First-principles data

| crystal | space group | theory | calculated band gap [eV] |
|---|---|---|---|
| Mg₂CdN₂ | I4/mmm | HSE | 0.41 |